Calculated properties

CuRhAl in Pmmm / PET-OMat-S (machine-learned potential) / incompressibility: 124 GPa
α-tin(II) selenide in Pnma / GW (G0W0 from PBE) (remark: doubtful: the k-points may have missed a band edge, or a crossing of bands) / calculated Eg: 0.8 eV; vs expt.: band gap 0.9 eV (orthorhombic)
Li3Cu2Zn3 in P4mm / DFT-PBE / E_f: -0.1 eV/atom
Ti3SiO8 in R-3 / DFT-HSE06 / calculated Eg: 2.8 eV